Simulation summary

## EuSi in Cmcm
DFT-r2SCAN results
5d-projected electron count per Eu site in the occupied bands: 1.7
occupied Eu 5d band center relative to the Fermi level: -2.32 eV
4f-projected electron count per Eu site in the occupied bands: 6.8
occupied Eu 4f band center relative to the Fermi level: -0.34 eV
3p-projected electron count per Si site in the occupied bands: 2.8
occupied Si 3p band center relative to the Fermi level: -2.50 eV

## Sc2Rh5ZnB2 in P4/mbm
DFT-r2SCAN results
plasma frequency: 3.10 eV
rms electron group velocity at E_F: 3.28 ×10⁵ m/s
resistivity–mean free path product (ρλ): 18.3 ×10⁻¹⁶ Ω m²
lowest free-carrier plasma energy: 2.72 eV
ω_p,max: 3.74 eV
product of bulk resistivity and mean free path (ρ_0λ) along the optimal axis: 11.9 ×10⁻¹⁶ Ω m²

## Rb3Rh2IrSe6 in C2/m
r²SCAN shifted to the HSE06 gap results
RI (λ = 589 nm, ⊥ ab plane): 3.06
index of refraction along b at a wavelength of 589 nm: 4.35
real part of the refractive index for E ∥ a at 589 nm: 4.38

## AcNiRuO6 in P312
r²SCAN+U results
m_e* (∥ ab): 8.7 m_e

## Hf2Zn2Al in Cmmm
DFT-r2SCAN results
bulk elastic modulus: 122 GPa

## CsMn2SnCl8 in P-3
r²SCAN+U+rVV10 results
μ_Mn: 4.23 μB
μ_Sn: -0.23 μB

## Ba5Y8Zn4O21 in I4/m
DFT-HSE06 results
computed direct band gap: 4.96 eV
bandgap calculated with spin–orbit coupling (SOC): 4.90 eV

## BiSb3Te6 in R-3m
r²SCAN+rVV10 results
m_e* (∥ ab): 0.13 m_e
conduction-band effective mass along c: 0.40 m_e